Calculated properties

According to TASK, a three-N-backbonded Ga dangling bond plus NH₂ near the interface between Si₃N₄ and the polar faces of Al₀.₂₅Ga₀.₇₅N (cation-polar (0001) Al₀.₂₅Ga₀.₇₅N/Si₃N₄ interface #1, site 0.6 Å into Al₀.₂₅Ga₀.₇₅N) (remark: one site in one model; shallow levels aren't counted; a lower structure may be missing; the passivant also bonds to other atoms; the carrier is trapped on other atoms nearby; its depth differs with its charge) has a stable defect charge at E_F − E_V = 0, with E_V that of Al₀.₂₅Ga₀.₇₅N of 1 e and a most stable defect charge when the Fermi energy is at the bottom of the Al₀.₂₅Ga₀.₇₅N conduction band of 0.00 e. At the TASK level, Ga_Si near the SiO₂/Al₀.₂₅Ga₀.₇₅N heterointerface on the polar faces (1.2 Å into amorphous SiO₂ from interface 2 (N face, (0001̄), of Al₀.₂₅Ga₀.₇₅N), site bonded to 1 N + 3 O) (remark: one site in one model; shallow levels aren't counted; includes a wider rearrangement of the stack) shows a stable defect charge at E_F − E_V = 0, with E_V that of Al₀.₂₅Ga₀.₇₅N of 1 e and a most stable defect charge when the Fermi energy is at the bottom of the Al₀.₂₅Ga₀.₇₅N conduction band of -1 e.